Computed values

DFT-HSE06 run on rhombohedral LaAlO₃, complex formed by Sr incorporated on the La sublattice and a vacant O site (remark: a level of Sr_La–v_O may be missing) finished: (1+/2+) level relative to the valence band maximum = 0.02 eV, (1+/2+) level's depth below the conduction band minimum = 5.44 eV, (0/1+) level relative to the valence band maximum = 3.74 eV, donor ionization energy (0/1+) = 1.72 eV, acceptor ionization energy (1-/0) = 4.17 eV, (1-/0) level's depth below the conduction band minimum = 1.30 eV
r2SCAN+rVV10 run on tetragonal MgGa₂SnAs₄ (space group I-42m, no. 121) finished: √⟨u_c²⟩ of As at 298 K = 0.095 Å, rms thermal displacement of As atoms normal to the c axis at 298 K = 0.096 Å